First-principles data

At the revPBE+D3(BJ) level, Cd3 Hg2 S4 Se1 in R3m, no. 160 shows a computed smallest valence-to-conduction band gap at the same k-point of 0.183 eV. At the MACE-MPA-0 (machine-learned potential) level, ordered Ga0.5Al0.5N in P3m1, no. 156 shows a formation enthalpy of -0.99 eV per atom. According to GGA-PBEsol, NiSi (nickel monosilicide) in Pmmn, no. 59 (remark: doubtful: it includes the strain energy of another functional's geometry) has a formation enthalpy of -0.54 eV per atom. Experimentally, NiSi (Pnma) has a formation enthalpy of -83.9 kJ/mol (298 K). According to GGA-PBEsol, a sheet of VSnSe3S (-0.8% biaxial strain in its plane) has a net magnetic moment μ of 0.09 Bohr magnetons per atom. At the PET-OMat-S (machine-learned potential) level, Co4 Fe1 Ni3 in P3m1, no. 156 (shear strain of +1.8% between the [11-20] and [1-100] directions) shows an elastic strain energy of 0.933 meV/atom and a shear stress τ of 1.540 GPa. According to GGA-PBEsol, ZrMoN2 in P-6m2 has a formation enthalpy of -1.11 eV per atom. At the GGA-PBEsol level, B1 Ga1 P2 in R3m, no. 160 (under uniaxial strain of -0.5% in the [0001] direction) shows a volume per atom of 15.6 Å^3/atom. At the HSE level, Mo1 S3 Se1 W1 in P3m1, no. 156 shows a computed bandgap energy of 1.29 eV. According to r²SCAN, MgS in P63mc has a ρ_calc of 2.063 g cm⁻³, a mean nearest-neighbour distance of 2.450 Å, an a of 4.015 Å, a unit-cell edge length c of 13.00 Å and a mean bond length between the Mg site and its 4 nearest neighbours of 2.452 Å. As measured, MgS (Fm-3m) has a density of 2.68 g/cm³ (pycnometry). According to GGA-PBE, As1 In4 P1 Sb2 in R3m, no. 160 has a ρ_calc of 5.219 g cm⁻³, a mean nearest-neighbour distance of 2.706 Å, an a of 4.494 Å, a unit-cell edge length c of 44.12 Å and a mean bond length between the In site and its 4 nearest neighbours of 2.757 Å. At the PBE+D2 level, Ag1 Al2 Ni1 in R3m, no. 160 shows a density of states N(E) averaged over approximately E_F ± 0.2 eV of 0.497 states/eV per atom and an average Fermi velocity of 5.263 10⁵ m/s. According to DFT-LDA, Ga1 In4 N6 Y1 in Cm, no. 8 has a computed bandgap energy of 0.61 eV. At the SevenNet-0+D3(BJ) (machine-learned potential) level, Cd1 O4 Sc2 in Fd-3m, no. 227 shows a volume per atom of 13.1 Å^3/atom. At the DFT-LDA level, Sr2ZrTiO6 in P4/mmm (at 2 GPa) shows a volume per atom of 12.5 Å^3/atom. At the GGA-PBE level, a freestanding sheet of Bi1 Sb1 Se3 shows a valence band maximum below the vacuum level of 5.63 eV. At the HSEsol level, La4Al3FeO12 in Im-3m shows a net magnetic moment μ of 0.05 Bohr magnetons per atom. At the B3LYP level, ZnHgSeTe in R3m shows a computed smallest valence-to-conduction band gap at the same k-point of 0.373 eV. At the GGA-PBEsol level, cubic barium chloride in Fm-3m, no. 225 (under uniaxial strain of +0.5% in the [001] direction) shows a static dielectric constant of 7.5. In experiments on unstrained BaCl2 (Pnma), the static permittivity is 9.81 (298 K). According to PET-OMat-S (machine-learned potential), orthorhombic beryllium silicon nitride in Pna21, no. 33 has a relative energy vs. the P-6m2 polymorph of -1114 meV/atom. At the GGA-PBE level, a freestanding sheet of Bi1 Sb1 Se4 Sn1 shows an a of 4.159 Å, a mean nearest-neighbour distance of 2.911 Å and a z_max − z_min of the atomic positions of 10.51 Å. According to GGA-PBE, GaInSb2 in Cm has a formation enthalpy of 0.02 eV per atom. According to DFT-LDA, O1 S3 Ti2 in Amm2, no. 38 has a density of states at the Fermi energy of 0.072 states/eV per atom. At the GGA-PBE level, SnO2 (tin dioxide) in Fd-3m, no. 227 shows a computed smallest valence-to-conduction band gap at the same k-point of 0.782 eV. In experiments on SnO2 (P42/mnm), the band gap is 3.5 eV (approximate). At the GGA-PBE level, C3 Ge3 Hf1 Si5 in P3m1, no. 156 shows a volume per atom of 15.3 Å^3/atom. At the GFN1-xTB (tight binding) level, Ga2InP2As in Imm2 (-2.4% uniaxial strain along [100]) shows an elastic strain energy of 4.035 meV/atom and a σ_uniaxial (tensile > 0) of -2.307 GPa. At the GGA-PBE level, Sr2IrVO6 in I4/m (+1% biaxial strain in the (110) plane) shows a volume per atom of 12.2 Å^3/atom. According to GGA-PBE, In1 N12 Sc2 Y9 in C2/m, no. 12 (under uniaxial strain of +3% in the [001] direction) has a longest In–neighbour distance in the first coordination sphere of 2.468 Å and a mean strain normal to the load axis of -0.538 %. At the GGA-PBEsol level, Al2 Hf1 O6 Sr1 in R32, no. 155 (under 3 GPa) shows a volume per atom of 10.0 Å^3/atom. At the GGA-PBE level, Al1 Ga1 O6 Sc2 in R3, no. 146 shows a computed bandgap energy of 4.50 eV. According to GGA-PBEsol, ordered GeS0.5Te0.5 in Cm, no. 8 (under uniaxial strain of -1.2% in the [100] direction) (remark: doubtful) has a harmonic mean of the directional hole effective masses of 0.059 m_0. At the GGA-PBE level, ordered Hf0.5Ti0.5S2 in P-4m2, no. 115 (under 8 GPa) shows an a of 4.219 Å, a unit-cell edge length c of 6.101 Å, a ρ_calc of 5.423 g cm⁻³, a mean nearest-neighbour distance of 2.449 Å, a shortest center-to-vertex distance in the Hf coordination polyhedron of 2.480 Å and a longest Hf–neighbour distance in the first coordination sphere of 2.480 Å. According to WC, InGa3Al2As6 in P3m1 has a volume per atom of 24.1 Å^3/atom.